First-principles data

* TaNbCo8Cu2 [P-4m2], 1 + 1 superlattice: r2SCAN meta-GGA V/N 12.1 Å³/atom
* TaNbCSe$_{2}$, nanosheet: HSE06+D3(BJ) (remark: doubtful) WF 5.14 eV
* hexagonal NbRuCo [#194]: DFT (PBEsol) V/N 13.4 Å³/atom
* YScN2 [P4/nmm], 2 + 2 superlattice: DFT (PBEsol) K$_{0}$ 183 GPa
* monoclinic Hf$_{2}$V$_{4}$AsP [#12], 2/2 SL: PET-MAD-S 1.6 (machine-learned potential) enthalpy of formation -0.70 eV atom⁻¹
* TmPdSb [F-43m]: r2SCAN meta-GGA net magnetic moment μ 0.57 μB per atom
* MoWV8 [P4/m], 1 + 1 superlattice: DFT (PBEsol) density of states N(E) averaged over approximately E$_{F}$ ± 0.4 eV 1.339 states/eV per atom
* CdBr$_{2}$, nanosheet: GLLB-SC computed band gap E$_{g}$ 5.53 eV
* orthorhombic BaSrMg$_{6}$Ag$_{4}$ [#47], 1/1 SL: LAK (remark: doubtful: it includes the strain energy of another functional's geometry) enthalpy of formation -0.13 eV atom⁻¹
* orthorhombic LiNaTaNbSe$_{6}$ [#38], 2/2 SL: r2SCAN meta-GGA enthalpy of formation -0.85 eV atom⁻¹
* monoclinic W$_{2}$Pt$_{2}$AlCu [#11], 2/2 SL: r2SCAN meta-GGA computed band gap E$_{g}$ 0.00 eV
* monoclinic Mg$_{2}$ZnAl$_{2}$ [#10]: MS0 (remark: doubtful: it relaxed to a cell whose proportions differ from the given one's by over 8%) enthalpy of formation 0.01 eV atom⁻¹
* tetragonal FePt$_{4}$Pd$_{3}$ [#139]: r2SCAN meta-GGA net magnetic moment μ 0.76 μB per atom
* ZrTaC2 [R-3m], 2 + 2 superlattice: r2SCAN meta-GGA V/N 12.0 Å³/atom
* orthorhombic Co$_{4}$NiPt [#31], 2/2 SL: SevenNet-0 (machine-learned potential) G$_{VRH}$ 54.97 GPa, E$_{VRH}$ 151.1 GPa, ω$_{max}$(Γ) of the simulation cell 249.3 cm-1, ν (Hill average) 0.374, longitudinal acoustic velocity (polycrystalline average) 4.863 km/s, speed of sound (shear waves, polycrystal) 2.180 km/s
* rhombohedral HgCN$_{2}$ [#166]: MS-PBEl average electron effective mass 0.46 m_e
* BaPdAgBiSb [P4/nmm], 1 + 1 superlattice: DFT-LDA density of states N(E) averaged over approximately E$_{F}$ ± 0.4 eV 0.385 states/eV per atom
* tetragonal AgGaSe$_{2}$ [#115]: SevenNet-0+D3(BJ) (machine-learned potential) enthalpy of formation -0.41 eV atom⁻¹ [measured: AgGaSe2 (I-42d): formation enthalpy -239.4 kJ/mol (298 K, EMF)]
* orthorhombic Ta$_{3}$FeNi [#67], 2/2 SL: DFT (PBEsol) V/N 14.9 Å³/atom
* tetragonal Sc$_{6}$Ru$_{4}$FeCo [#123], 1/1 SL: HISS degree of spin polarisation around E$_{F}$ -9.08 %, largest local spin magnetic moment μ$_{spin}$ 3.038 Bohr magnetons
* Ag2AlGaO4 [P-3m1], 3 + 3 superlattice: r2SCAN+D3(BJ) V/N 11.4 Å³/atom
* rhombohedral Sc$_{3}$InSe$_{3}$S$_{3}$ [#146], 2/2 SL: r2SCAN meta-GGA V/N 23.1 Å³/atom
* trigonal GdInO$_{3}$ [#164], 2/2 SL: TASK net magnetic moment μ 1.40 μB per atom
* A15 Ta$_{3}$Sb: HSE06 hybrid DFT (remark: doubtful: it includes the strain energy of another functional's geometry) enthalpy of formation -0.24 eV atom⁻¹